Calculated properties

Within r2SCAN, Mg3Pd2Au2 (C2/m, No. 12) is found to have a states at the Fermi level of 0.30 per eV per atom. Within r2SCAN, Hf5N4 (I4/m, No. 87) is found to have a states at the Fermi level of 0.44 per eV per atom. Sc3CuAl3 (Imm2, No. 44) was studied in r2SCAN, where its states at the Fermi level equals 0.66 per eV per atom. Ba3GaAlSi2 (Imm2) was studied in r2SCAN, where its states at the Fermi level equals 0.36 per eV per atom. CrMn3Rh12 (P4/mmm) was studied in r2SCAN, where its states at the Fermi level equals 0.97 per eV per atom. Within r2SCAN, Ta2GaC (R-3m, No. 166) is found to have a states at the Fermi level of 0.45 per eV per atom. Sc5Rh4Si10 (P4/mbm, No. 127) was studied in r2SCAN, where its states at the Fermi level equals 0.39 per eV per atom. Within r2SCAN+rVV10, AgIn3Sn2Se8 (R3m, No. 160) is found to have a states at the Fermi level of 0.18 per eV per atom. Ag5Se (Cmmm, No. 65) was studied in r2SCAN, where its states at the Fermi level equals 0.20 per eV per atom. Within r2SCAN, cobalt digermanide (Pnnm, No. 58) is found to have a states at the Fermi level of 0.24 per eV per atom. Within r2SCAN, AgZn3Ga4 (C2/m, No. 12) is found to have a states at the Fermi level of 0.28 per eV per atom. Within r2SCAN, CrRh2Ir (Ama2, No. 40) is found to have a states at the Fermi level of 0.92 per eV per atom. BaMnZnP (P4/nmm, No. 129) was studied in r2SCAN+rVV10, where its states at the Fermi level equals 0.44 per eV per atom. Within r2SCAN+rVV10, Ba2Pd5Sb4 (Fmmm, No. 69) is found to have a states at the Fermi level of 0.35 per eV per atom. Within r2SCAN, VMo5Si2 (P-4m2) is found to have a states at the Fermi level of 0.48 per eV per atom. CaAu2GaSn (P4/nmm) was studied in r2SCAN, where its states at the Fermi level equals 0.40 per eV per atom.